{"compound": "Ga2AlPAs2(010) slab", "space_group": "#44", "system": "5.9 Å film", "method": "PBEsol", "IP [eV]": 5.19}
{"compound": "Ag2GeSbS4(110) slab", "space_group": "#31", "system": "10.3 Å film", "method": "optPBE-vdW", "IP [eV]": 5.11}
{"compound": "In2Al3P3Sb2(11-20) slab", "space_group": "#160", "system": "4.2 Å film", "method": "HISS", "IP [eV]": 6.06}
{"compound": "BaAl2Te4(101) slab", "space_group": "#125", "system": "13.1 Å film", "method": "HSE06", "IP [eV]": 5.84}
{"compound": "plumbic oxide (PbO2)", "system": "(110)-oriented film, about 9 Å thick", "method": "PBEsol", "IP [eV]": 6.86}
{"compound": "K3NbO2S2(110) slab", "space_group": "#42", "system": "13.7 Å film", "method": "r²SCAN", "IP [eV]": 5.46}
{"compound": "NdAsO4", "space_group": "I41/a", "system": "(001) surface, 5.7 Å film", "method": "HSE06", "IP [eV]": 8.28}
{"compound": "In3PSb2(010) slab", "space_group": "#8", "system": "20.1 Å film", "method": "optPBE-vdW", "IP [eV]": 4.70}
{"compound": "ordered Hg0.6Zn0.4Te(010) slab", "space_group": "#44", "system": "11.2 Å film", "method": "r²SCAN", "IP [eV]": 5.18}
{"compound": "scheelite-type lithium scandium tetrafluoride(001) slab", "system": "12.5 Å film", "method": "r2SCAN+rVV10", "IP [eV]": 9.70}
{"compound": "Cu2ZnSiS3Te(010) slab", "space_group": "#8", "system": "3.8 Å film", "method": "LDA", "IP [eV]": 5.41}
{"compound": "CoSBr", "space_group": "#12", "system": "free-standing 2D crystal, 2 layers", "method": "vdW-DF3-opt2", "IP [eV]": 5.72}
{"compound": "ZrSn2Se6", "space_group": "#162", "system": "free-standing 2D crystal, 2 layers", "method": "LDA", "IP [eV]": 6.27}
{"compound": "ordered Cd0.8Hg0.2Te(010) slab", "space_group": "#8", "system": "6.9 Å film", "method": "WC", "IP [eV]": 5.20}
{"compound": "Sr2MgSb2(100) slab", "space_group": "#36", "system": "7.1 Å film", "method": "SCAN+rVV10", "IP [eV]": 3.87}
{"compound": "Cd2OS(110) slab", "space_group": "#36", "system": "7.0 Å film", "method": "AM05", "remark": "doubtful: the cells may differ in a second way, such as a distortion that only some of them made, so their differences needn't come from the stated change", "IP [eV]": 5.81}